First-principles data

Calculations on a (010)-oriented surface of germanium(II) oxide (GeO) in #19 with DFT (r2SCAN) yield an ionization potential of 5.57 eV.

Calculations on the (0001) surface of brucite Mg(OH)2 in P-3m1 with r2SCAN+rVV10 yield an ionization potential of 4.73 eV.